compound  symmetry  system  functional  remark  formation energy [eV]
Ti3SiO8  Cm  neutral O vacancy (V_O) (site 3 of 8), relative to the pure elements, supercell of 36 atoms  HSE  doubtful: it includes the strain energy of another functional's geometry  5.63
Ba8RhAu2Cu  P2/m  neutral Au vacancy (V_Au), relative to the pure elements, supercell of 24 atoms  PET-OMat-S (machine-learned potential)  -  1.51
MgCd4Zn3S8  Pm  neutral S vacancy (V_S) (site 5 of 8), relative to the pure elements, supercell of 32 atoms  r²SCAN  -  2.80
Mg2PdGa8  P4/mmm  neutral Ga vacancy (V_Ga) (site 3 of 3), relative to the pure elements, supercell of 33 atoms  r²SCAN  -  0.39
ZrNbMoIr  F-43m  neutral Zr-on-Ir antisite, 32-atom cell, from the pure elements  HSE  doubtful: it includes the strain energy of another functional's geometry  3.06
La2CuZnSi2  P-6m2  neutral Si antisite on the Cu site (Si_Cu), relative to the pure elements, supercell of 24 atoms  MACE-MPA-0 (machine-learned potential)  -  -0.63
GaAl4P2As3  R3m  neutral As antisite on the Ga site (As_Ga), relative to the pure elements, supercell of 70 atoms  MACE-MPA-0 (machine-learned potential)  -  1.61
Zn2SeTe  R3m  neutral Zn vacancy (V_Zn) (site 2 of 8), relative to the pure elements, supercell of 48 atoms  optB88-vdW  doubtful: it includes the strain energy of another functional's geometry  2.48